Simulation summary

AuIr4La2Sb3 (P-4m2, #115) by r2SCAN → magnitude of C_Q(Au) 31.0 MHz, highest zero-field quadrupole resonance frequency of the Au nuclei 15.5 MHz
Cu2Ag3Au2 (Cmmm) by r2SCAN → magnitude of C_Q(Au) 180 MHz, highest zero-field quadrupole resonance frequency of the Au nuclei 90.5 MHz
Ir3CaB2 (P6/mmm, #191) by r2SCAN → magnitude of C_Q(Ir) 138 MHz, highest zero-field quadrupole resonance frequency of the Ir nuclei 71.0 MHz, B-site V_zz 0.18 ×10²¹ V/m², magnitude of C_Q(B) 0.173 MHz, highest zero-field quadrupole resonance frequency of the B nuclei 0.086 MHz
AgIrLa2 (Pnma, #62) by r2SCAN → magnitude of C_Q(Ir) 259 MHz, highest zero-field quadrupole resonance frequency of the Ir nuclei 145 MHz
AuHf2ScN (P4/mmm, #123) by r2SCAN → magnitude of C_Q(Hf) 2805 MHz, highest zero-field quadrupole resonance frequency of the Hf nuclei 596 MHz, Au-site V_zz -2.40 ×10²¹ V/m², Au quadrupolar asymmetry parameter η_Q 0.00, magnitude of C_Q(Au) 31.7 MHz, highest zero-field quadrupole resonance frequency of the Au nuclei 15.9 MHz
tetragonal IrTi by r2SCAN → magnitude of C_Q(Ir) 161 MHz, highest zero-field quadrupole resonance frequency of the Ir nuclei 80.3 MHz
ScAuAl (Pnma) by r2SCAN → magnitude of C_Q(Au) 209 MHz, highest zero-field quadrupole resonance frequency of the Au nuclei 106 MHz
IrLa6Sb2 (P-62m, #189) by r²SCAN+rVV10 → magnitude of C_Q(Sb) 19.0 MHz, highest zero-field quadrupole resonance frequency of the Sb nuclei 5.40 MHz
Ca8Zn2Ga (Cm) by r2SCAN → magnitude of C_Q(Ga) 28.7 MHz, highest zero-field quadrupole resonance frequency of the Ga nuclei 14.4 MHz
Rb2IrAgH6 (P-3m1) by r2SCAN → magnitude of C_Q(Ir) 178 MHz, highest zero-field quadrupole resonance frequency of the Ir nuclei 89.2 MHz
Ba8RhAgAu2 (P2/m) by r2SCAN → magnitude of C_Q(Au) 83.6 MHz, highest zero-field quadrupole resonance frequency of the Au nuclei 42.4 MHz
NiHg2Cs3F9 (P-3m1, #164) by r²SCAN+U → magnitude of C_Q(Ni) 0.109 MHz, highest zero-field quadrupole resonance frequency of the Ni nuclei 0.055 MHz
AuCoS2 (R-3m, #166) by r2SCAN → magnitude of C_Q(Au) 603 MHz, highest zero-field quadrupole resonance frequency of the Au nuclei 301 MHz
AlAuLa2 (P4/mmm, #123) by r2SCAN → magnitude of C_Q(Au) 9.34 MHz, highest zero-field quadrupole resonance frequency of the Au nuclei 4.67 MHz
Sr2Cu4AuSb3 (P-4m2) by r2SCAN → magnitude of C_Q(Au) 305 MHz, highest zero-field quadrupole resonance frequency of the Au nuclei 152 MHz
K2IrI6O18 (R-3, #148) by r2SCAN → magnitude of C_Q(Ir) 692 MHz, highest zero-field quadrupole resonance frequency of the Ir nuclei 346 MHz
AuCuSe4 (P21/m, #11) by r2SCAN → magnitude of C_Q(Au) 306 MHz, highest zero-field quadrupole resonance frequency of the Au nuclei 153 MHz
IrPaLi2O6 (R-3, #148) by r2SCAN → magnitude of C_Q(Ir) 401 MHz, highest zero-field quadrupole resonance frequency of the Ir nuclei 201 MHz
Ca2IrGa12 (P4/mmm) by r2SCAN → magnitude of C_Q(Ir) 54.0 MHz, highest zero-field quadrupole resonance frequency of the Ir nuclei 27.0 MHz
ZnAu2Cu (P4/mmm, #123) by r2SCAN → magnitude of C_Q(Au) 40.0 MHz, highest zero-field quadrupole resonance frequency of the Au nuclei 20.0 MHz
BiIr2Y5 (I4/mcm, #140) by r2SCAN → magnitude of C_Q(Bi) 9.93 MHz, highest zero-field quadrupole resonance frequency of the Bi nuclei 1.65 MHz
Sr2AuAl6Si4 (R-3m) by r2SCAN → magnitude of C_Q(Au) 91.8 MHz, highest zero-field quadrupole resonance frequency of the Au nuclei 45.9 MHz
GaAuPd2Sc4 (R-3m, #166) by r2SCAN → magnitude of C_Q(Au) 2.40 MHz, highest zero-field quadrupole resonance frequency of the Au nuclei 1.20 MHz
Zn2AuNi (I4/mmm, #139) by r2SCAN → magnitude of C_Q(Au) 149 MHz, highest zero-field quadrupole resonance frequency of the Au nuclei 74.3 MHz
RuLa2Ba (R-3m, #166) by r2SCAN → magnitude of C_Q(La) 18.8 MHz, highest zero-field quadrupole resonance frequency of the La nuclei 4.03 MHz, Ru-site V_zz -3.85 ×10²¹ V/m², magnitude of C_Q(Ru) 42.8 MHz, highest zero-field quadrupole resonance frequency of the Ru nuclei 12.8 MHz
AlGa2Ir2NiHf3 (Amm2, #38) by r2SCAN → magnitude of C_Q(Ir) 845 MHz, highest zero-field quadrupole resonance frequency of the Ir nuclei 425 MHz
Pa2HgBaO7 (I-4m2, #119) by r2SCAN → magnitude of C_Q(Hg) 317 MHz, highest zero-field quadrupole resonance frequency of the Hg nuclei 158 MHz, Pa-site V_zz -3.53 ×10²¹ V/m², Pa quadrupolar asymmetry parameter η_Q 0.12
OsKCl6 (R-3, #148) by r²SCAN+rVV10 → magnitude of C_Q(Os) 26.1 MHz, highest zero-field quadrupole resonance frequency of the Os nuclei 13.0 MHz
LaOsSi (P4/nmm) by r2SCAN → magnitude of C_Q(Os) 342 MHz, highest zero-field quadrupole resonance frequency of the Os nuclei 171 MHz
AlAuZr (P-6m2, #187) by r2SCAN → magnitude of C_Q(Au) 426 MHz, highest zero-field quadrupole resonance frequency of the Au nuclei 213 MHz
HgSr2I4 (R-3m, #166) by r²SCAN+rVV10 → magnitude of C_Q(Hg) 9.92 MHz, highest zero-field quadrupole resonance frequency of the Hg nuclei 4.96 MHz
In2IrLa (Cmcm, #63) by r2SCAN → magnitude of C_Q(Ir) 591 MHz, highest zero-field quadrupole resonance frequency of the Ir nuclei 299 MHz